DFT results

MgZnO₂ (P3m1), (112̄0) face, t_film = 6.5 Å
functional: r2SCAN meta-GGA
surface energy γ: 1.34 J/m^2

MnP-type RhGe, (100) face, t_film = 11.3 Å
functional: PET-OMat-S (machine-learned potential)
surface energy γ: 1.82 J/m^2

SnGeTe2 (Cm), (010) surface, 8.6 Å film
functional: PET-OMat-S (machine-learned potential)
surface energy γ: 0.19 J/m^2

SnGe2SeTe2 (P3m1), (010) surface, 4.2 Å film
functional: DFT (PBE)
surface energy γ: 0.17 J/m^2

BN (F4̄3m), (110) face, t_film = 7.6 Å
functional: DFT-LDA
surface energy γ: 3.47 J/m^2

TiWRuCu (P4mm), (110) face, t_film = 4.4 Å
functional: DFT (PBEsol)
surface energy γ: 2.08 J/m^2

HfZrN₂ (P4/mmm), (110) face, t_film = 4.5 Å
functional: DFT (PBEsol)
surface energy γ: 1.69 J/m^2

PbSnSSe (R3m), (112̄0) face, t_film = 8.5 Å
functional: optB88-vdW
remark: doubtful: it includes the strain energy of another functional's geometry
surface energy γ: 0.41 J/m^2

PdNiInSb (Pmn21), (100) surface, 7.3 Å film
functional: DFT (PBEsol)
surface energy γ: 1.18 J/m^2

orthorhombic MgGeN₂, (100) face, t_film = 13.7 Å
functional: AM05
remark: doubtful: it includes the strain energy of another functional's geometry
surface energy γ: 1.76 J/m^2

CSi₂N₄ (P2₁/m), (010) face, t_film = 6.9 Å
functional: r2SCAN meta-GGA
remark: doubtful: the cell isn't fully relaxed
surface energy γ: 1.92 J/m^2

Ta₂NbC₃ (P3̄m1), (101̄0) face, t_film = 13.7 Å
functional: PET-OMat-S (machine-learned potential)
surface energy γ: 3.05 J/m^2